DFT results

Q: What does r2SCAN give for SnSi3O8 (space group Fmm2, No. 42) (cell parameters taken from GeSi3O8) (remark: doubtful)?
A: The m_h* (harmonic average over directions) is 2.101 mₑ.